DFT results

| crystal | symmetry | system | theory | remark | result | expt. |
|---|---|---|---|---|---|---|
| hexagonal Ge<sub>2</sub>MoN<sub>4</sub> | No. 194 | - | r2SCANh | - | computed smallest direct gap 2.19 eV; computed E<sub>g</sub> (with SOC) 1.31 eV; density 6.21 g/cc; formation energy ΔE<sub>cp</sub> relative to the most competing phases -48 meV per atom | - |
| cubic Nb<sub>3</sub>As | No. 223 | - | r2SCAN | - | net magnetization 0.00 μ_B/atom | - |
| monoclinic CuAg<sub>24</sub>Sr<sub>7</sub>F<sub>48</sub> | No. 6 | - | r2SCAN | - | density 5.38 g/cc; formation energy ΔE<sub>cp</sub> relative to the most competing phases 62 meV per atom; cohesion energy 3.59 eV atom⁻¹; density of states at the Fermi energy 0.11 per eV per atom | - |
| clathrate-I Ge<sub>15</sub>P<sub>8</sub>Te<sub>4</sub> | - | - | PBEsol | - | formation energy from the elements -0.03 eV atom⁻¹ | - |
| orthorhombic TiZrHfSi<sub>4</sub>SbSe | No. 25 | (001) surface | r2SCAN | on the first side of (001), next to Se and Zr | kinetic barrier to dissociative adsorption of H<sub>2</sub> gas with the r2SCAN meta-GGA 2.12 eV; adsorption energy ΔE<sub>ads</sub> of H<sub>2</sub> dissociated into neighboring fragments, calculated with r2SCAN 1.84 eV; TS energy for H<sub>2</sub> bond scission calculated with the r2SCAN meta-GGA 2.12 eV | - |
| RbTlPdI4 | Pmmm | (010) surface, against: TiO2 | HSE06, as a correction to r2SCAN+rVV10 | about 0.5 eV more on a face of like energy | HSE06 ionisation potential (IP) 5.62 eV; HSE06 electron affinity 4.01 eV | - |
| C15 Pt<sub>2</sub>Pr | - | (311) surface | r2SCAN | - | surface energy per unit area 1.49 J/m^2 | - |
| Ni13Pd4PtIn6N4 | Pmm2 | - | r2SCAN | - | formation energy from the elements -0.21 eV atom⁻¹ | - |
| modified-fluorite RuO<sub>2</sub> | - | (100) surface | r2SCAN | - | workfunction 5.21 eV | RuO2 (P42/mnm): work function 5 eV (approximate, electrode) |
| Nb5S8F2 | R3m | - | r2SCAN+rVV10 | - | incompressibility 40 GPa | - |
| orthorhombic Nd<sub>2</sub>SrO<sub>4</sub> | No. 62 | (100) surface | r2SCAN | - | surface energy per unit area 1.00 J/m^2 | - |
| hexagonal Mo<sub>2</sub>Te<sub>3</sub>S | No. 194 | - | r2SCAN+rVV10 | - | formation energy from the elements -0.46 eV atom⁻¹ | - |